[harmonic transition-state theory on RPBE//rev-vdW-DF2] reaction Al(CH3CH(CH2)CH3)2(Cp)* → Al(CH3CH(CH2)CH3)(Cp)* + CH3CH(CH2)CH3* on Al/Cu-terminated η2-CuAl(001) (axes b < c < a) (remark: an adsorbate's ring lies on the surface, and has nearly left its metal; the reactant is unbound in this method, so this means little): log10 of the forward rate constant in s⁻¹ (200 °C) = 13.0, log10 of the forward rate constant in s⁻¹ (300 °C) = 13.1, log10 of the forward rate constant in s⁻¹ (400 °C) = 13.1
[harmonic transition-state theory on r2SCAN+rVV10//rev-vdW-DF2] splitting of CH3C(O)2CHCO* into co-products CH3C(CH)(O)O* and CO* on the (100) face of iridium (remark: the same calculation in rev-vdW-DF2 missed its lab check on barriers): log10 of the forward rate constant in s⁻¹ (200 °C) = 4.2, log10 of the forward rate constant in s⁻¹ (300 °C) = 6.0, log10 of the forward rate constant in s⁻¹ (400 °C) = 7.2, log10 of the backward rate constant in s⁻¹ (300 °C, per site at unit coverages) = -0.5
[harmonic transition-state theory on optB88-vdW//rev-vdW-DF2] loss of one H atom from adsorbed CH3C(CH)C(CH)CH3 to the Al/Ru-terminated RuAl(110) surface, leaving CH3C(C)C(CH)CH3* and H* (remark: the same calculation in rev-vdW-DF2 missed its lab check on barriers): log10 of the forward rate constant in s⁻¹ (200 °C) = 12.4, log10 of the forward rate constant in s⁻¹ (300 °C) = 12.6, log10 of the forward rate constant in s⁻¹ (400 °C) = 12.7, log10 of the backward rate constant in s⁻¹ (300 °C, per site at unit coverages) = 8.3
[harmonic transition-state theory on r2SCAN+rVV10//rev-vdW-DF2] reaction CoCp2* → Co(Cp)* + (Cp)* on Co/Si-terminated CoSi(100) precovered with 5.1 CH3 per nm², 1.56 nm² cell (remark: the same calculation in rev-vdW-DF2 missed its lab check on clean surfaces' barriers; the energy of spin polarization is rev-vdW-DF2's; a lower path may have been missed; DFT didn't follow the whole path; the slab's lower magnetic state isn't used; may be too fast, as any rise to the separated fragments isn't counted; may be off by tenths of an eV, from the treatment of spin): log10 of the forward rate constant in s⁻¹ (200 °C) = -8.7, log10 of the forward rate constant in s⁻¹ (300 °C) = -4.8, log10 of the forward rate constant in s⁻¹ (400 °C) = -2.1